First-principles data

Y2MnS4 (space group I41/amd), Zr substituting for Y, 1 in 8 by HSE06 (remark: doubtful: the moment doesn't fit the electron count, so bands are partly filled on this k-mesh) → calculated max. energy gap near EF 1.762 eV, calculated E_gap (HOMO-LUMO) 0.000 eV, net μ_spin per cell 19.5 μ_B, largest on-site spin moment 4.497 μ_B
ZrLa2CaO6 (space group No. 148), (10-10) surface plane, 3.4 Å film by r2SCAN → E_vac − E_CBM 1.4 eV
ScSnTe (space group P4/nmm), (001) surface, 8.8 Å film by MGGAC → N(E) within ~0.2 eV of EF 0.638 states/eV per atom
InZrSc, film with its surfaces parallel to the (100) planes, about 8 Å thick, with Tl for the outermost In by HISS+SOC → work function φ 3.1 eV
Cd3Zn2S5 (space group C2), (100) surface, 8.9 Å film by PBEsol → ionisation energy 6.0 eV
FeVTa2 (space group No. 225) by MACE-MPA-0 (machine-learned potential) → polycrystalline longitudinal elastic wave velocity vl 4.932 km s⁻¹, vt (polycrystal) 2.307 km s⁻¹, Debye characteristic temperature from elastic data 313.0 K
MnFeSn4 (space group I422), Re substituting for Mn, 1 in 4 by PET-OMat-S (machine-learned potential) → substitutional energy 0.7 eV
Cu5Ag4 (space group No. 12) by PBEsol → volume 14 Å3/atom
SnGaZr4N2 (space group No. 187), neutral antisite gallium on the zirconium sublattice (site 1 of 2), 32-atom cell by optB88-vdW → N(E) within ~0.4 eV of EF 0.420 states/eV per atom
Au3NiCoFe (space group No. 6) by MACE-MPA-0 (machine-learned potential) → energy relative to the composition-weighted average of FeCoNi4 and FeCoAu4 in their Amm2 forms 37.19 meV per atom
Zn4Cd3Te7 (space group No. 160), gallium-on-zinc substitution (site 4 of 4), 25% Ga by r2SCAN → unit-cell parameter a 4.521 angstrom, lattice constant c 76.24 angstrom, average bond length at the dopant site (4 nearest neighbors) 2.712 angstrom, change in average atomic volume 2.464 %
Co4Ni2Zn2C (space group P4/mmm) by PBEsol+DMFT → largest local d moment surviving at long times in the paramagnet 1.189 μ_B, highest instantaneous on-site magnetic moment of the d electrons 1.679 μ_B, quasiparticle mass enhancement 1/Z 3.146
Au2Ag7 (space group P-31m) by r2SCAN+D4 (remark: doubtful: it includes the strain energy of another functional's geometry) → heat of formation 0.0 eV per atom
1T-NbSe2, lead-on-niobium substitution, 25% Pb by r2SCAN+rVV10 → N(E) within ~0.4 eV of EF 0.362 states/eV per atom
MgHg2S3 (space group Imm2), Ga substituting for Hg, 1 in 10 by HSE06 → calculated max. energy gap near EF 1.512 eV, calculated E_gap (HOMO-LUMO) 0.000 eV
Zn2Cd2MgSe5 (space group No. 160) by HSE06 → calculated band gap 1.8 eV
Nb6TaC3N4 (space group No. 8), chlorine-on-nitrogen substitution (site 4 of 4), 1 in 12 by rMS-RPBEl (remark: doubtful: it includes the strain energy of another functional's geometry) → substitutional energy 2.4 eV
Hg2Cd2MgS5 (space group No. 44), (100) surface plane, 6.2 Å film by HSE06 → calculated smallest valence-to-conduction band gap at the same k-point 2.005 eV
ZnAgHf, film with its surfaces parallel to the (100) planes, about 8 Å thick (on the ordered crystal's own axes) by optB86b-vdW → work function φ 4.0 eV
Nb3TaZr4N8 (space group No. 38) by r2SCAN → N(E) within ~0.4 eV of EF 0.389 states/eV per atom
ZnPd5 (space group No. 189), neutral palladium vacancy (next to 10 Pd and 2 Zn), 36-atom cell by HSE06 → N(E) within ~0.4 eV of EF 0.861 states/eV per atom
Ti3Mn2 (space group P4/mmm), Re substituting for Mn (site 1 of 2), 1 in 16 by BEEF-vdW → N(E) within ~0.4 eV of EF 1.249 states/eV per atom, electron spin polarization in an energy window around EF -20.08 %, net μ_spin per cell 5.713 μ_B, largest on-site spin moment 1.006 μ_B
W3TaSe5Te3 (space group No. 156), arsenic-on-selenium substitution (site 1 of 5), 1 in 15 by rMS-RPBEl (remark: doubtful: it includes the strain energy of another functional's geometry) → substitutional energy 1.3 eV
Rb2KAs (space group P63/mmc), (0001) surface, 10.7 Å film by HSE12s → ionisation energy 2.0 eV